DFT results

| compound | symmetry | method | result |
|---|---|---|---|
| Cs2PtI2Br4 | I4/mmm | r2SCAN+rVV10 | electron mass (in the ab plane) 0.62 m_e; electron mass (along c) 0.27 m_e |
| C12H26Cl2N2O2 | P-1, No. 2 | r2SCAN+rVV10 | electron mass (at 18° from a) 0.92 m_e; electron mass (at 9° from [110]) 1.4 m_e; electron mass (normal to the ab plane) 47 m_e |
| Y2CuFeO6 | P21/c, No. 14 | r2SCAN+U | electron mass (along b) 1.4 m_e; electron mass (at 19° from the normal to the ab plane) 2.9 m_e; electron mass (at 19° from a) 4.1 m_e |
| Ag2SnGeS4 | Ama2, No. 40 | r²SCAN | electron mass (along a) 0.24 m_e; electron mass (along b) 1.2 m_e; electron mass (along c) 2.0 m_e |
| Mn5(TeO3)4Cl2 | P21/c, No. 14 | r2SCAN+U+rVV10 | electron mass (along b) 1.3 m_e; electron mass (at 2° from the normal to the ab plane) 2.0 m_e; electron mass (at 2° from a) 8.1 m_e |
| Rb2Zn2AsP | P-6m2, No. 187 | r2SCAN+rVV10 | electron mass (in the ab plane) 0.12 m_e; electron mass (along c) 0.27 m_e |
| K2SrOsO6 | I4/m, No. 87 | r²SCAN | electron mass (in the ab plane) 1.1 m_e; electron mass (along c) 0.86 m_e |
| Ge3SeS2 | P21/m, No. 11 | r2SCAN+rVV10 | electron mass (at 8° from a) 0.15 m_e; electron mass (along b) 0.18 m_e; electron mass (at 8° from the normal to the ab plane) 0.73 m_e |
| C9H14F5PSe | P-1, No. 2 | r2SCAN+rVV10 | electron mass (along [01−1]) 3.8 m_e; electron mass (along a) 19 m_e |
| HfMoO4 | I41/amd, No. 141 | r2SCAN+U | electron mass (in the ab plane) 0.80 m_e; electron mass (along c) 7.0 m_e |
| RbSb3Se5 | P21/c, No. 14 | r2SCAN+rVV10 | electron mass (at 7° from a) 0.32 m_e; electron mass (at 7° from the normal to the ab plane) 0.60 m_e; electron mass (along b) 1.7 m_e |
| LiTaO2F2 | P21/c | r²SCAN | electron mass (along b) 3.6 m_e; electron mass (along c) 5.7 m_e; electron mass (normal to the bc plane) 30 m_e |
| Cs4CdBi2 | R-3m, No. 166 | r2SCAN+rVV10 | electron mass (in the ab plane) 0.27 m_e; electron mass (along c) 0.25 m_e |
| YGaSe2 | R-3m, No. 166 | r2SCAN+rVV10 | electron mass (in the ab plane) 0.43 m_e; electron mass (along c) 1.5 m_e |
| Sr2CuWO6 | C2/m | r²SCAN | electron mass (along c) 2.5 m_e; electron mass (along b) 3.2 m_e |
| Ag2CuPt2O6 | C2/m, No. 12 | r²SCAN | electron mass (at 5° from a) 1.0 m_e; electron mass (at 5° from the normal to the ab plane) 1.6 m_e; electron mass (along b) 2.9 m_e |
| CsZnNpTe3 | Cmcm, No. 63 | r2SCAN+rVV10 | electron mass (along a) 0.17 m_e; electron mass (along c) 1.1 m_e; electron mass (along b) 4.1 m_e |
| BaAgCmTe3 | Cmcm | r2SCAN+rVV10 | electron mass (along a) 0.42 m_e; electron mass (along b) 0.98 m_e; electron mass (along c) 1.0 m_e |
| lithium potassium tungstate (KLiWO4) | Cc, No. 9 | r²SCAN | electron mass (at 15° from c) 0.87 m_e; electron mass (at 15° from the normal to the bc plane) 1.2 m_e; electron mass (along b) 2.1 m_e |
| Ta2Ru3Ge2 | R3m, No. 160 | r²SCAN | electron mass (in the ab plane) 0.38 m_e; electron mass (along c) 0.28 m_e |
| YAgSnS3 | Pnma | r²SCAN | electron mass (along b) 0.29 m_e; electron mass (along a) 0.58 m_e; electron mass (along c) 4.8 m_e |
| Rb2CuV2O4(PO4)2 | P21/c, No. 14 | r²SCAN | electron mass (along a) 11 m_e |
| C4H10Hg2O6P2 | P21/c, No. 14 | r2SCAN+rVV10 | electron mass (along b) 1.8 m_e; electron mass (along c) 2.0 m_e; electron mass (normal to the bc plane) 9.2 m_e |
| RbNd2CuS4 | Cmcm, No. 63 | r²SCAN | electron mass (along a) 0.32 m_e; electron mass (along b) 0.91 m_e; electron mass (along c) 2.2 m_e |